Crystal & System & Method & Remark & d_min(Pt–Si), adsorbate Pt to surface Si [Å] & d_min(C–Si), adsorbate C to surface Si [Å] & Longest Pt–C bond in the adsorbed species [Å] & Longest C–O bond in the adsorbed species [Å] \\
\hline
Pt(CH3)2(CO)2 adsorbed on Si-terminated PtSi(011) (axes b < a < c) precovered with 2.5 H per nm² & surface cell area 1.58 nm² & rev-vdW-DF2 & it may split as it lands & 2.36 & 2.03 & 2.18 & 1.19 \\